Simulation summary

Calculations on SrMn2Bi2 in P-3m1 with HISS (remark: not the ground state) yield a bulk modulus of 40 GPa.

With rVV10, we obtain for SnMoTe4 in Cm a bulk modulus of 36 GPa.

With DFT (PBEsol), we obtain for Ti3Rh2Pd in P4/mmm a bulk modulus of 194 GPa.

With DFT (PBEsol), we obtain for ScBiSe3 in P2_1/m a bulk modulus of 29 GPa.

With DFT (PBEsol), we obtain for Fe2Pd2Al in R-3m a bulk modulus of 175 GPa.

Calculations on In3GaSb2As2 in P3m1 with DFT (PBEsol) yield a bulk modulus of 49 GPa.

With DFT (PBEsol), we obtain for Sc2RhZn in Fm-3m a bulk modulus of 115 GPa.

Calculations on RbMg4P2As in P4/mmm with PET-OMat-S (machine-learned potential) yield a bulk modulus of 28 GPa.

Calculations on LiMg3Ge8 in R-3m with DFT (PBEsol) yield a bulk modulus of 54 GPa.

With MACE-MPA-0 (machine-learned potential), we obtain for LaIrAsO in P4/nmm a bulk modulus of 117 GPa.

Calculations on LuAu4Sn in P6/mmm with DFT (PBEsol) yield a bulk modulus of 112 GPa.

Calculations on Sc3In3GaN7 in R3m with DFT (PBEsol) yield a bulk modulus of 198 GPa.

With SevenNet-0 (machine-learned potential), we obtain for Ti2CoIr3 in R-3m a bulk modulus of 238 GPa.

With PET-OMat-S (machine-learned potential), we obtain for Cu2InGaSeS3 in Cm a bulk modulus of 66 GPa.

Calculations on Zn2Sb2O7 in C2/m with hybrid DFT (HSE06) yield a bulk modulus of 86 GPa.

Calculations on ScIn2S4 in Imma with PET-MAD-S 1.6 (machine-learned potential) yield a bulk modulus of 61 GPa.

Calculations on Ag8In3Sn in Imm2 with SevenNet-0 (machine-learned potential) yield a bulk modulus of 70 GPa.

Calculations on FrOsF6 in R-3m with DFT (PBEsol) yield a bulk modulus of 12 GPa.

Calculations on BeZnB in F-43m with hybrid DFT (HSE06) yield a bulk modulus of 133 GPa.

With MACE-MPA-0 (machine-learned potential), we obtain for Hf3ScTi4Sb4 in I4mm a bulk modulus of 116 GPa.

With MACE-MPA-0 (machine-learned potential), we obtain for TaW4Ru in Cmm2 a bulk modulus of 325 GPa.

With DFT (PBEsol), we obtain for Ge3SnO8 in P2/m a bulk modulus of 220 GPa.

With DFT (PBEsol), we obtain for Ca2MgSbBi in Cmc2_1 a bulk modulus of 36 GPa.

With DFT (PBEsol), we obtain for InGaAl4P6 in P3m1 a bulk modulus of 82 GPa.

With DFT (PBEsol), we obtain for CaPbSeO6 in P312 a bulk modulus of 97 GPa.

With MACE-MPA-0+D3(BJ) (machine-learned potential), we obtain for Ba2SrCaTa2O9 in P-3m1 a bulk modulus of 128 GPa.

Calculations on Mg2TaIn in P4/mmm with SOGGA11 yield a bulk modulus of 71 GPa.

With BEEF-vdW, we obtain for NaInTe2 in P-3m1 a bulk modulus of 28 GPa.

Calculations on IrRh2Al3 in Cmmm with DFT (PBEsol) yield a bulk modulus of 224 GPa.

Calculations on MgCdSi2Sb2P2 in C2 with DFT (PBEsol) yield a bulk modulus of 59 GPa.

With PET-OMAD-S+D3(BJ) (machine-learned potential), we obtain for In4GaN5 in Imm2 a bulk modulus of 145 GPa.

Calculations on Li3PS3 in R3m with SevenNet-l3i5 (machine-learned potential) yield a bulk modulus of 24 GPa.